- monoclinic CuTlPS3 [P2_1/c, No. 14]: HSE06 calculated smallest valence-to-conduction band separation at the same k-point 3.02 eV, calculated E_g^SOC 2.66 eV